Calculated properties

clean (0001)-oriented α-Al2O3 slab, reaction Al* + BCl3(g) → [1 B in Al's place]* + AlCl3(g) at a top Al atom (originally bonded to 3 O), 1.37 nm² cell by HSE06-D3(BJ)//r2SCAN+rVV10 (remark: not checked against measurements) => reaction energy of the conversion -1.45 eV
pristine bixbyite Y2O3(111) surface, reaction Y* + SiCl4(g) → [1 Si in Y's place, with 1 Cl adsorbed]* + YCl3(g) at a top Y atom (originally bonded to 5 O), 1.94 nm² cell by rev-vdW-DF2//r2SCAN+rVV10 (remark: not checked against measurements) => reaction energy of the conversion -1.63 eV
pristine amorphous HfO2 surface, reaction Hf* + SiCl4(g) → [1 Si in Hf's place]* + HfCl4(g) at a top Hf atom (originally bonded to 5 O), 1.19 nm² cell by r2SCAN+rVV10 (remark: not checked against measurements; one patch of a glass that a learned potential made) => reaction energy of the conversion -0.12 eV
clean w-ZnO(10-10), reaction Zn* + ZrCl4(g) → [1 Zr in Zn's place, with 2 Cl adsorbed]* + ZnCl2(g) at a top Zn atom (originally bonded to 3 O), 1.34 nm² cell by rev-vdW-DF2//r2SCAN+rVV10 (remark: not checked against measurements) => reaction energy of the conversion -2.60 eV
pristine (101) facet of anatase TiO2, reaction Ti* + NbF5(g) → [1 Nb in Ti's place, with 1 F adsorbed]* + TiF4(g) at a top Ti atom (originally bonded to 5 O), 1.55 nm² cell by RPBE//r2SCAN+rVV10 (remark: not checked against measurements) => reaction energy of the conversion -0.58 eV
bare MgO(100), reaction Mg* + TaCl5(g) → [1 Ta in Mg's place, with 3 Cl adsorbed]* + MgCl2(g) at a top Mg atom (originally bonded to 5 O), 1.41 nm² cell by RPBE//r2SCAN+rVV10 (remark: not checked against measurements) => reaction energy of the conversion -0.90 eV
bare bixbyite In2O3(111), reaction In* + BF3(g) → [1 B in In's place]* + InF3(g) at a top In atom (originally bonded to 5 O), 1.78 nm² cell by HSE06-D3(BJ)//r2SCAN+rVV10 (remark: not checked against measurements) => reaction energy of the conversion 3.81 eV
bare β-Ga2O3(010), reaction Ga* + TiCl4(g) → [1 Ti in Ga's place, with 1 Cl adsorbed]* + GaCl3(g) at a top Ga atom (originally bonded to 3 O), 1.37 nm² cell by ωB97M-V//r2SCAN+rVV10 (remark: not checked against measurements; the surface is metastable, as it has a lower form) => reaction energy of the conversion -2.28 eV